Q: What does r²SCAN+rVV10 give for a Cr dopant on an Al site in Pt3Al [I4/mcm, tetragonal] (substitution level 1/8)?
A: The density of states N(E) averaged over approximately EF ± 0.4 eV is 0.624 states/eV per atom, the spin polarisation in the vicinity of the Fermi level is 15.54 % and the maximum local spin moment is 2.981 Bohr magnetons.

Q: What does rev-vdW-DF2 give for HfNbInC [P-3m1, trigonal]?
A: The density of states N(E) averaged over approximately EF ± 0.4 eV is 0.345 states/eV per atom.